Simulation summary

We ran r²SCAN on an O-for-N substitution next to a H interstitial defect in beta-Si3N4 (N site surrounded by 3 Si atoms averaging 1.73 Å away, m_tot(q = +2) = 0 μB, m_tot(q = +1) = 1 μB) (remark: one charge is never the lowest (negative U); the pair isn't bound at some charges) and found that its mass-weighted atomic displacement between the relaxed +2 and +1 charge states is 3.15 amu^½ Å and its max. atomic displacement, +2/+1 is 0.51 Å.
When a Cr-for-La substitution in A-La2O3 (overall spin moment 5 μB when the defect charge is -2, 4 μB when it is -3) is calculated with HSE06 (remark: one charge is never the lowest (negative U); the spin is unsure; it has rearranged away from the named sites; from an extrapolated curve; such barriers missed their lab check, and real ones can be far lower), the non-radiative electron-capture barrier by Marcus theory, starting from charge state -2 is 0.05 eV.
We ran LAK on r²SCAN geometries on an O atom (bonded to 3 In; 2.66 Å from the defect) at an O vacancy holding two H (charge 0; as two H on metals; the missing O was bonded to 4 In; nearest metals In at 2.0 Å, In at 2.2 Å, In at 2.3 Å, In at 2.4 Å and In at 3.3 Å) in amorphous In2O3 (remark: such values missed their lab check; a learned potential made the glass) and found that its NQCC C_Q for ¹⁷O is 4.48 MHz.
We ran PBEsol ΔSCF on r²SCAN+rVV10 geometries on a C atom (bonded to 2 H, N and C) of intact adsorbed HNEtMe on amorphous HfO2 surface at a coverage of 6.7 OH per nm² (θ = 0.84 nm⁻²) (remark: its lab check passed, but had no case like this; one small patch, and a learned potential made the glass) and found that its C 1s core ionization energy (relative to the vacuum level of the surface with no adsorbate, calibrated using one experimental peak) is 290.62 eV.
We ran rev-vdW-DF2 on the band of the antisymmetric C-H stretch of CH3 bonded to Si (4 modes per cell) at the reacting site before the step O-H* + SiMe3(NMe2) → O-SiMe3* + HNMe2 on α-cristobalite SiO2(101) with 2.4 OSiMe3 and 2.4 OH per nm² (1.6 nm² cell) (remark: one of several forms of this termination) and found that its average interatomic distance in the bonds that stretch is 1.102 Å.
When PF3-precovered Ru(0001) (2.9 PF3 per nm²) with adsorbed NH2NH (periodic surface cell of 1.02 square nanometres) is calculated with rev-vdW-DF2, the minimum bond length from adsorbed-species nitrogen to surface ruthenium is 2.12 Å, the adsorbate N–H bond length is 1.03 Å and the N-N bond length of the adsorbed species is 1.45 Å.
We ran dielectric-dependent r²SCAN hybrid on r²SCAN geometries on Ge substituting for Si at an a-type threading edge dislocation (TED) in SiC in #186 (4H polytype, b = 1/3⟨11-20⟩, line direction [0001], slip plane (1-100), lowest-energy core found, defect spacing 10.1 Å along the line) (remark: the same calculation in r2SCAN missed its lab check in Si; may not be converged with the cell's size; a better reconstructed core would probably bind less) and found that its defect–dislocation binding energy for q = 0, positive for attraction is 0.51 eV.
When the entrance-channel complex of the gas-phase Pt(CH3)2(CO) + N2H4 → Pt(CH3)2(NH2)2(CO) oxidative addition (spin singlet) is calculated with PBE0-D3(BJ)//ωB97X-D3(BJ) (remark: not checked against measurements), the enthalpy relative to the separated reactants at 298 K is -117.6 kJ/mol.
When a parallel bilayer of CdI2-type CaBr2 sliding from AbC AbC to AbC BcA stacking (sites labeled bottom to top, uppercase for anions and lowercase for cations) is calculated with LDA (remark: not checked against measurements), the lattice parameter fixed to that of the isolated monolayer is 4.115 Å, the Eb for sliding from AbC BcA stacking is 15.15 meV per unit cell, the sliding barrier per area (out of AbC BcA stacking) is 1.033 meV/Å², the sliding barrier starting from the AbC AbC stacking configuration is 13.90 meV per unit cell and the peak interlayer shear stress (out of AbC BcA stacking) is 222 MPa.
We ran harmonic transition-state theory on RPBE//rev-vdW-DF2 on *(CH3)2NNH2 → *CH3N(CH2)NH2 + *H on CH2CHCH2*-precovered Mo(110), 2.7 CH2CHCH2* nm⁻² (periodic surface cell of 1.12 square nanometres) (remark: may be too fast, as any rise to the separated fragments isn't counted) and found that its log10(kf/s⁻¹) at 200 °C is 3.6, its log10(kf/s⁻¹) at 300 °C is 5.0 and its log10(kf/s⁻¹) at 400 °C is 6.0.
When the reaction Rh(CH2CHCH2)(CO)* → Rh(CH2CHCH2)* + CO* on Si-terminated MnP-type RhSi(011) (axes b < a < c) precovered with 6.3 Cl per nm² (periodic surface cell of 1.58 square nanometres) is calculated with optB88-vdW//rev-vdW-DF2 (remark: the same calculation in rev-vdW-DF2 missed its lab check on clean surfaces' barriers; the barrier may be far too high, as the path may not begin at the reactant's lowest pose; it binds differently on the clean surface; the clean surface's value is doubtful), the transition-state energy relative to that on the clean surface, both referenced to the gas phase is 0.04 eV.
When vacancy-compensated Sc-doped Pca2₁ Hf0.5Zr0.5O2, Sc on 12.5% of cation sites and vacancies on 3.12% of O sites ((111) film, equibiaxial strain +2%, one SQS realization (Hf14Zr14Sc4O62), lowest unconstrained path found for polarization switching in 32 f.u.) is calculated with HSE06 on r²SCAN+rVV10 geometries (remark: the polar phase is strongly distorted), the calculated Eg (at the transition state) is 5.41 eV.